Calculated properties

crystal	space group	system	theory	result
Bi2NiAu	P-3m1	neutral antisite Bi on the Ni sublattice (BiNi), supercell of 36 atoms	HSE06 hybrid DFT	DOS near E_F (about ±0.4 eV) 0.352 states/eV per atom
VBa3O5	I4/mcm	Sr-for-Ba substitution (Sr_Ba) (10-fold site), substituted fraction x = 1/12	r2SCAN meta-GGA	total spin moment per cell 4 μB; highest spin moment of any atom 0.738 μB
NaTl2CrCl6	P-3m1	(10-10) surface, 17.9 Å film	HSE06 hybrid DFT	surface energy per unit area 0.06 J/m^2
Hf6GaP2	P-62m	(10-10) surface, 18.5 Å film	HISS	calculated E_g 0.00 eV